1. hydroxylated (-111) surface of monoclinic HfO2 with 2.3 terminal OH/nm² and 2.3 bridging OH/nm², band of the antisymmetric C-H stretch of CH3 bonded to C (2 modes per cell) at the reacting site after the step O-H* + ZnEt2 → O-ZnEt* + C2H6, 1.3 nm² supercell: DFT (PBEsol) (remark: not checked against measurements; the product may have lower forms) IR intensity per cell with the field normal to the surface 30 km/mol
2. interstitial-type H defect near the boundary of non-crystalline Al2O3 on non-crystalline InGa3Zn2O8, distance to interface 1 = 0.9 Å, in a-InGa3Zn2O8, CN(O) = 1 at q = +1, CN(Ga) = 1 and CN(Zn) = 1 at q = -1: hybrid DFT (HSE06) (remark: one site in one model; one charge is only metastable; the glass itself may hold the carrier; its depth differs with its charge; this method missed its lab check; includes rebonding) configuration coordinate displacement ΔQ for the +1/-1 transition 14.2 amu^½ Å